[HISS] self-trapped holes (a peroxide at charge +2) in amorphous Ga-Zn oxide (Ga:Zn = 1:2), on atoms within a few Å of an O site at the top of the valence band, originally bonded to Zn at 1.81 Å, Zn at 1.89 Å, Zn at 1.89 Å, Fermi level at the conduction band minimum, against the perfect film (remark: a learned potential made the glass; not checked against measurements, and a related check on crystals missed; a single hole may be bound too weakly; one site in one model; includes a lasting rearrangement of the glass; a lower form of another sort isn't counted): energy required to form the defect in charge state +1 = 2.97 eV
[ωB97M-V//ωB97X-D3(BJ)] gaseous SnEt3Cl, name: chlorotriethyltin: cation energy change on optimisation from the neutral molecule's geometry = -0.87 eV